When K2Ge2Br3I3 (space group Cm) is calculated with DFT-PBEsol, the K-site bond length averaged over the 12 nearest neighbours is 4.072 Å.